Calculated properties

We ran r2SCAN with semicore states on an O atom (bonded to 2 In and 2 Zn at 1.97 to 2.26 Å) in amorphous In-Ga-Zn oxide (In:Ga:Zn = 2:1:3) (defect-free, quenched sample 5) (remark: such values missed their lab check; a learned potential made the glass) and found that its nuclear quadrupole coupling constant C_Q of ¹⁷O is 2.15 MHz. We ran DD-PBE0 on HSE06 geometries on a vacancy of Si next to interstitial Li in diamond cubic Si in Fd-3m (charge +1, spin 1, about C3v symmetry, nucleus: Si with 3 Si at 2.35 to 2.36 Å, 3.93 Å from the atom with the most spin) (remark: rough, as it's sensitive to the k-mesh; the isotropic part lacks core polarization) and found that its isotropic HFCC of ²⁹Si is 4.64 MHz and its anisotropic ²⁹Si hyperfine constant b (A∥ = a + 2b) is 5.10 MHz.